DFT results

Compound; Symmetry; Case; Functional; Remark; Result
Ti4C5; I4/m; -; DFT (LDA); -; cell volume per atom 11 Å³ per atom
4Hb-TaS2; P6_3/mmc; -2.25% (11-20) biaxial strain; rVV10; -; min. optical phonon freq. at Γ (imag. as negative) 22.84 1/cm
Na3H2F; P-3m1; -; r2SCAN+D3(BJ)+SOC; -; formation enthalpy -1.2 eV atom⁻¹
Na2Ag2Br3I; P4/mmm; -; DFT-PBEsol; doubtful: the cell and its end members may not have kept one structure; alloy formation enthalpy from the Pm-3m parent compounds Na4Br3I and Ag4Br3I 26.48 meV per atom